DFT results

Cr₅Ge₃ (space group I4/mcm, #140) was studied in r²SCAN, where its frequency shift per unit pressure of the highest Gamma-point phonon equals 5.36 cm⁻¹ per GPa, its −∂ln ω/∂ln V of the highest-frequency phonon at Γ equals 1.59, its dω/dP of the highest Raman-active mode equals 4.70 cm⁻¹ per GPa, its min. mode Gruneisen parameter at Γ (wavenumbers over 50 cm⁻¹) equals 0.69, its hydrostatic bulk modulus equals 81 GPa and its highest zone-centre vibrational wavenumber excluding the longitudinal-optical (LO) shift equals 273 cm-1. Within r²SCAN, TiAlGe (space group Cmcm, #63) is found to have a frequency shift per unit pressure of the highest Gamma-point phonon of 4.50 cm⁻¹ per GPa, a −∂ln ω/∂ln V of the highest-frequency phonon at Γ of 1.39, a dω/dP of the highest Raman-active mode of 4.50 cm⁻¹ per GPa, a min. mode Gruneisen parameter at Γ (wavenumbers over 50 cm⁻¹) of 1.39, a hydrostatic bulk modulus of 116 GPa and a highest zone-centre vibrational wavenumber excluding the longitudinal-optical (LO) shift of 376 cm-1. Within r²SCAN, TiMo₄N₃ (space group Cmcm, #63) is found to have a frequency shift per unit pressure of the highest Gamma-point phonon of 3.58 cm⁻¹ per GPa, a −∂ln ω/∂ln V of the highest-frequency phonon at Γ of 1.68, a dω/dP of the highest Raman-active mode of 3.58 cm⁻¹ per GPa, a hydrostatic bulk modulus of 303 GPa and a highest zone-centre vibrational wavenumber excluding the longitudinal-optical (LO) shift of 645 cm-1. Within r²SCAN, Ti3Mo2Ge3 (space group P63/mcm) is found to have a frequency shift per unit pressure of the highest Gamma-point phonon of 3.37 cm⁻¹ per GPa, a −∂ln ω/∂ln V of the highest-frequency phonon at Γ of 1.71, a dω/dP of the highest Raman-active mode of 3.18 cm⁻¹ per GPa, a min. mode Gruneisen parameter at Γ (wavenumbers over 50 cm⁻¹) of 0.18, a hydrostatic bulk modulus of 168 GPa and a highest zone-centre vibrational wavenumber excluding the longitudinal-optical (LO) shift of 333 cm-1. Ir₄BeSi₂ (space group Pnma, #62) was studied in GGA-PBEsol, where its frequency shift per unit pressure of the highest Gamma-point phonon equals 2.89 cm⁻¹ per GPa, its −∂ln ω/∂ln V of the highest-frequency phonon at Γ equals 1.73, its dω/dP of the highest Raman-active mode equals 3.04 cm⁻¹ per GPa, its min. mode Gruneisen parameter at Γ (wavenumbers over 50 cm⁻¹) equals 1.08, its hydrostatic bulk modulus equals 280 GPa and its highest zone-centre vibrational wavenumber excluding the longitudinal-optical (LO) shift equals 466 cm-1. Within r²SCAN, TaBO₄ (space group I4₁/amd, #141) is found to have a frequency shift per unit pressure of the highest Gamma-point phonon of 4.46 cm⁻¹ per GPa, a −∂ln ω/∂ln V of the highest-frequency phonon at Γ of 1.31, a dω/dP of the highest Raman-active mode of 4.46 cm⁻¹ per GPa, a min. mode Gruneisen parameter at Γ (wavenumbers over 50 cm⁻¹) of -4.50, a hydrostatic bulk modulus of 295 GPa and a highest zone-centre vibrational wavenumber excluding the longitudinal-optical (LO) shift of 1004 cm-1. Within r²SCAN, Ti₃Ta₂Ge₃ (space group P6₃/mcm, #193) is found to have a frequency shift per unit pressure of the highest Gamma-point phonon of 3.50 cm⁻¹ per GPa, a −∂ln ω/∂ln V of the highest-frequency phonon at Γ of 1.68, a dω/dP of the highest Raman-active mode of 3.39 cm⁻¹ per GPa, a min. mode Gruneisen parameter at Γ (wavenumbers over 50 cm⁻¹) of 0.09, a hydrostatic bulk modulus of 156 GPa and a highest zone-centre vibrational wavenumber excluding the longitudinal-optical (LO) shift of 327 cm-1. CuAu-ordered CuAlSe₂ (space group P-4m2, #115) was studied in r²SCAN, where its frequency shift per unit pressure of the highest Gamma-point phonon equals 5.09 cm⁻¹ per GPa, its −∂ln ω/∂ln V of the highest-frequency phonon at Γ equals 0.95, its dω/dP of the highest Raman-active mode equals 5.09 cm⁻¹ per GPa, its min. mode Gruneisen parameter at Γ (wavenumbers over 50 cm⁻¹) equals -1.22, its hydrostatic bulk modulus equals 73 GPa and its highest zone-centre vibrational wavenumber excluding the longitudinal-optical (LO) shift equals 390 cm-1. FeNiSi₄ (space group I4₁/amd, #141) was studied in r²SCAN, where its frequency shift per unit pressure of the highest Gamma-point phonon equals 4.39 cm⁻¹ per GPa, its −∂ln ω/∂ln V of the highest-frequency phonon at Γ equals 2.02, its dω/dP of the highest Raman-active mode equals 4.43 cm⁻¹ per GPa, its min. mode Gruneisen parameter at Γ (wavenumbers over 50 cm⁻¹) equals 1.20, its hydrostatic bulk modulus equals 186 GPa and its highest zone-centre vibrational wavenumber excluding the longitudinal-optical (LO) shift equals 406 cm-1. Within r²SCAN, TiRu₄Si₃ (space group I4₁/amd, #141) is found to have a frequency shift per unit pressure of the highest Gamma-point phonon of 2.38 cm⁻¹ per GPa, a −∂ln ω/∂ln V of the highest-frequency phonon at Γ of 1.42, a dω/dP of the highest Raman-active mode of 2.38 cm⁻¹ per GPa, a min. mode Gruneisen parameter at Γ (wavenumbers over 50 cm⁻¹) of 1.29, a hydrostatic bulk modulus of 275 GPa and a highest zone-centre vibrational wavenumber excluding the longitudinal-optical (LO) shift of 461 cm-1. HfGe (space group Pnma, #62) was studied in r²SCAN, where its frequency shift per unit pressure of the highest Gamma-point phonon equals 3.32 cm⁻¹ per GPa, its −∂ln ω/∂ln V of the highest-frequency phonon at Γ equals 1.87, its dω/dP of the highest Raman-active mode equals 3.32 cm⁻¹ per GPa, its min. mode Gruneisen parameter at Γ (wavenumbers over 50 cm⁻¹) equals 1.31, its hydrostatic bulk modulus equals 138 GPa and its highest zone-centre vibrational wavenumber excluding the longitudinal-optical (LO) shift equals 244 cm-1. CuGa₂O₄ (space group I4₁/amd, #141) was studied in r2SCAN+U, where its frequency shift per unit pressure of the highest Gamma-point phonon equals 4.73 cm⁻¹ per GPa, its −∂ln ω/∂ln V of the highest-frequency phonon at Γ equals 1.24, its dω/dP of the highest Raman-active mode equals 4.73 cm⁻¹ per GPa, its min. mode Gruneisen parameter at Γ (wavenumbers over 50 cm⁻¹) equals -0.60, its hydrostatic bulk modulus equals 183 GPa and its highest zone-centre vibrational wavenumber excluding the longitudinal-optical (LO) shift equals 700 cm-1.